compound	space group	case	theory	remark	result
VCo3	Pm-3m	Al substituting for Co, 1 in 24	HSEsol	-	density of states within about 0.4 eV of the Fermi level 0.342 states/eV per atom
CaGe2O5	P-1	Ag substituting for Ge (site 3 of 3), 1 in 8	DFT-PBEsol	-	substitution energy 7.6 eV
ordered Mg0.5Cd0.5S0.5Se0.5	#26	Te on the Se site (Te_{Se}), 1 in every 8 substituted	DD-r2SCANH	-	calculated widest gap near the Fermi level 3.413 eV; calculated gap between filled and empty levels 3.413 eV
Au3TiZn2	#123	-	WC	doubtful: it includes the strain energy of another functional's geometry	formation energy -0.3 eV/atom